First-principles data

At the LDA level, a 2D sheet of GeSb₂S₂Te₂ (space group R3m) (1 layer) shows a cleavage energy of 0.36 J m⁻².
According to PBE, a neutral Ba vacancy in BaSrNiAsO6 (space group F-43m) (40-atom cell) (remark: doubtful) has a DOS near E_F (about ±0.4 eV) of 0.582 states/eV per atom.